Computed values

formula; symmetry; method; density ρ [g cm⁻³]; energy relative to the most stable decomposition products [meV atom⁻¹]; cohesive energy (E_coh) [eV atom⁻¹]; electronic DOS g(EF) [per eV per atom]
Mn3CoP3; Cmc2_1; r²SCAN+rVV10; 5.70; 150; 4.19; 0.29